4H-carborundum, substitutional chlorine on the carbon site, 4H host, defect with charge +1 and Cs point-group symmetry
functional: r2SCAN
remark: the ground state's spin is unsure
mean bond length d_Cl–Si from the defect Cl to its 3 nearest Si atoms (96-atom host supercell, 1×1×1 k-mesh): 2.266 angstrom
net spin magnetic moment: 0 μB